Computed values

PdP2 (palladium diphosphide) in No. 15, (001) plane strained biaxially by +0.5%
functional: LDA
calculated E_g: 0.31 eV
measured: unstrained PdP2 (C2/c): band gap 0.65 eV